DFT results

[HSE06 on r2SCAN geometries] low-density a-InGaZnO4 model with ρ = 5.53 g·cm⁻³, In atom (bonded to 5 O at 2.09 to 2.15 Å), defect-free, melt-quenched sample 3 (remark: such values missed their lab check, which had only other elements; a learned potential made the glass): quadrupole coupling C_Q of ¹¹⁵In = 367 MHz
[PBEsol] hcp cobalt metal in P63/mmc, tantalum–vacancy pair, in the lowest-energy configuration along its migration path (remark: a rival form or path lies close; the same calculation in RPBE missed its lab check): relaxation volume = 1.2 Å³
[ωB97M-V//ωB97X-D3(BJ)] gaseous Mn(OH)(CO)3, name: tricarbonyl(hydroxo)manganese: Mn 3d share of the extra electron's orbital in the relaxed anion = 63 %, C 2p share of the extra electron's orbital in the relaxed anion = 15 %, O 2p share of the extra electron's orbital in the relaxed anion = 9 %, C 2s share of the extra electron's orbital in the relaxed anion = 8 %, share of the extra electron's orbital in the relaxed anion that lies outside the free atoms' occupied shells = 5 %, root-mean-square radius of the extra electron's orbital in the relaxed anion = 1.5 Å
[PBE0-D3(BJ)//ωB97X-D3(BJ)] the gas-phase dissociative electron attachment e⁻ + SnH2(CO) → SnH(CO) + H⁻ (remark: not checked against measurements): thermochemical threshold energy at 0 K = 1.79 eV
[r2SCAN+rVV10] H-covered Si(110), reaction GaCH3(g) + H* → GaH(CH3)* (insertion in a surface bond) at a surface Si atom, 1.25 nm² cell (remark: its k-points omit Γ, so the gap may be too wide): highest occupied level of the slab (before the step, relative to vacuum) = -5.30 eV, lowest unoccupied level of the slab (before the step, relative to vacuum) = -3.23 eV
[r²SCAN] P at the Σ5 (210)[001] symmetric tilt grain boundary in fcc Rh, one solute atom per 0.81 nm² (remark: not checked against measurements; the host has moments that may be an artifact): free-surface segregation energy from a substitutional site in bulk Rh (negative if bound) (solute at its most stable site on either fracture surface) = -2.63 eV
[HSE06 on r2SCAN+rVV10 geometries] ZrO2 (polar orthorhombic Pca2₁) doped with Ba on 3.12% of the cation sublattice and charge-balanced by vacancies on 1.56% of O sites, epitaxially strained to the (001) plane of the polar phase at -2% biaxial strain, in its own lowest-energy orientation, single Zr31BaO63 SQS (remark: not checked against measurements): computed band gap (counting any defect levels) = 5.3 eV
[HSE06] SiO2 on (110)-oriented Si, Si atom (bonded to 1 O at 1.65 Å and 3 Si at 2.35 to 2.39 Å; 1.0 Å into the Si from the interface) in a stack (remark: one small model of the interface): intrinsic-atomic-orbital (IAO) charge of Si (ground state) = 0.51 e
[ωB97X-D3(BJ)] product complex of the gas-phase reaction Ru(C2H5)Cp(CO)2 + SiH(OSiH3)3 → RuHCp(CO)2 + Si(OSiH3)3(CH2CH3), singlet; second reactant: a molecular model of a hydride; surface modeled: silica: Si-C distance (bond that the reaction forms) = 1.84 Å, Si-C Mayer bond order (bond that the reaction forms) = 1.15
[r2SCAN+rVV10//rev-vdW-DF2] Ru(10-11) with adsorbed CHCHCH(O)CHCCC (remark: the same calculation in rev-vdW-DF2 missed its lab check): formation energy (against CH4(g), H2O(g) and H2(g)) = 7.58 eV
[scalar-relativistic r2SCAN] pair of neutral Kr and I atoms in vacuum, lowest state found, positive when the dipole vector (− to +) points toward I: dipole moment (3.5 Å apart) = -0.59 D
[HSE06-D3//r2SCAN+rVV10] hexafluoroacetylacetone (enol) adsorbed on bare monoclinic HfO2(-111), molecular adsorption, coverage 0.76 nm⁻² (remark: not checked against measurements; at best metastable, as a reacted form is lower in r2SCAN+rVV10): adsorption energy (negative if bound) = -2.48 eV
[PBEsol on HSE06 geometries] wurtzite zinc(II) oxide in P63mc, vacant zinc site neighboring an aluminum-on-zinc substitution, charge 0, spin 1/2, about C1 symmetry, nucleus: Zn with 4 O at 1.93 to 2.00 Å, 2.0 Å from the atom with the most spin: quadrupole coupling eQVzz/h of ⁶⁷Zn = 13.1 MHz, net spin on the atom (in its Voronoi cell) = 0.012 electrons
[DD-PBE0 on r2SCAN geometries] interstitially incorporated Au in amorphous As2Se3, ensemble mean over amorphous models, lowest-energy site in each (remark: not checked against measurements; a learned potential made the glass; the guest binds to a flaw of the glass in some cells; a charge between them is left out, as it didn't stay on the guest): transition level above valence band (+3/+1) = 0.15 eV
[r²SCAN] In-Ga-Zn oxide (amorphous, 3:1:2 metal atomic ratio), Ga atom (bonded to 4 O; 2.59 Å from the defect) at an O vacancy (charge +2; the missing O was bonded to 2 In and 1 Ga; nearest metals In at 2.3 Å, In at 2.4 Å, Ga at 2.6 Å, Zn at 3.4 Å and Ga at 3.5 Å) (remark: not checked against measurements; a learned potential made the glass; without the cell's charged background, about 0.2 eV higher per unit of positive charge; with the core hole its sign may differ): initial-state Ga 1s binding-energy shift (relative to its element's mean in the defect-free film) = 0.39 eV, initial-state Ga 1s binding-energy shift (relative to the same atom without the defect) = 0.31 eV
[HSE06 on r2SCAN+rVV10 geometries] slab model of the monoclinic Hf0.5Zr0.5O2 (110) surface (P21/c, free-standing, 8 cation layers), alternating Hf/Zr planes, under +3% in-plane biaxial strain, no adsorbates (remark: not checked against measurements; the k-mesh can miss a band edge): electron affinity (from the bulk band edge, mean of both faces) = 1.34 eV